DFT results

r²SCAN predicts that Mg3Rh2PtIn3 (space group P-62m) has an average net Bader charge per Mg atom of 1.58 e, an average net Bader charge per Rh atom of -1.31 e, an average net Bader charge per Pt atom of -2.30 e and an average net Bader charge per In atom of 0.06 e.
r²SCAN predicts that MgZn2S3 (space group Imm2) has a Zn–S nearest-neighbor distance of 2.34 Å and a Mg–S nearest-neighbor distance of 2.43 Å.